Computed values

Ac2NTeI (space group C2/m) / r2SCAN / average distance between Te and its 5 nearest neighbours: 3.374 Å